Formula & Space group & System & Method & Remark & Substitution energy [eV] \\
\hline
Mg$_2$SiO$_4$ & P-3m1 & substitutional palladium impurity at the silicon site, site fraction 1/6 & HSE06 hybrid DFT & - & 9.84 \\
zinc-blende CdS & F-43m & C substituting for S, 1 in 16 & r2SCAN meta-GGA & - & 6.67 \\
MgAl$_2$O$_4$ spinel & - & substitutional copper impurity at the aluminum site, site fraction 1/16 & HSE06 hybrid DFT & doubtful: it includes the strain energy of another functional's geometry & 7.20 \\
ZnN$_4$H$_8$Cl$_2$ & C2/m & substitutional sulfur impurity at the chlorine site, site fraction 1/6 & r2SCAN meta-GGA & doubtful: the cell isn't fully relaxed & 3.09 \\
Sr$_2$AgGeSi$_2$ & Fmmm & substitutional aluminum impurity at the silicon site, site fraction 1/8 & DFT-LDA & doubtful: it includes the strain energy of another functional's geometry & 0.49 \\
NbS & P3m1 & Gd substituting for Nb, 1 in 18 & r2SCAN meta-GGA & doubtful: it includes the strain energy of another functional's geometry & -1.13 \\
CaInB$_2$O$_6$ & R-3 & substitutional silicon impurity at the indium site, site fraction 1/4 & DFT (PBEsol) & - & -4.28 \\
Hf$_2$TaNb$_3$N$_6$ & P3m1 & substitutional lead impurity at the hafnium site (site 1 of 2), site fraction 1/8 & HSE06 hybrid DFT & - & 7.67 \\